Simulation summary

| Crystal | Symmetry | Method | Result |
|---|---|---|---|
| Cu4EuAs2 | No. 166 | r²SCAN | C11 178 GPa; C12 71.3 GPa; C13 46.9 GPa; C33 142 GPa; C44 23.1 GPa; C14 33.1 GPa |
| ZnAl2Se4 | P-42m | r²SCAN | C11 75.6 GPa; C12 45.4 GPa; C13 34.8 GPa; C33 72.4 GPa; C44 37.6 GPa; C66 48.6 GPa |
| Rh3Sc3GeAs2 | No. 189 | r²SCAN | C11 243 GPa; C12 95.0 GPa; C13 131 GPa; C33 220 GPa; C44 71.7 GPa |
| NiCa2Si2 | No. 12 | r²SCAN | C44 29.5 GPa; C55 42.8 GPa; C66 30.2 GPa; C15 -9.3 GPa; C25 16.2 GPa; C35 -16.4 GPa |